DFT results

[r2SCAN] CoAl in Pm-3m, Cl trapped at a vacancy of Co, Cl next to 8 Al and 5 Co (remark: run without spin, though r2SCAN would give the crystal moments; rough, from a coarse k-mesh): defect relaxation volume = 10.8 Å³
[DD-r²SCAN] 4H-CSi, H-Al pair (H_i–Al_Si), in its lowest form at each charge (remark: not checked against measurements): relaxation volume of the defect with charge 0 = 6.5 Å³, slope of the defect formation energy versus biaxial strain in the (001) plane (tensile positive) for charge state 0 = -164 meV/%, dE_f/dε for uniaxial stress ∥ [100] (ε > 0 in tension, q = 0, min. over orientations) = -73 meV/%, dE_f/dε for uniaxial stress ∥ [100] (ε > 0 in tension, q = 0, max. over orientations) = -62 meV/%
[DD-r²SCAN] monoclinic Ga2O3, Li-Cl pair (Li_Ga–Cl_O), in its lowest form at each charge (remark: not checked against measurements): relaxation volume (charge state -1, electron reservoir at the VBM) = 7.8 Å³, V_rel (q = -1, EF = CBM) = 0.6 Å³, rate of change of the formation energy with equibiaxial tensile strain in (001), charge -1, Fermi level at the top of the valence band = -122 meV/%, slope of defect formation energy vs. tensile strain, uniaxial stress along [100], charge -1, Fermi level at the valence band edge = -14 meV/%
[r2SCAN] RuAl in Pm-3m, Mo on Al's site: defect relaxation volume (216-site supercell) = 3.2 Å³, distance from the point-defect atom to the closest ruthenium atom = 2.59 angstrom, Bader charge on the Mo point-defect atom = 0.90 e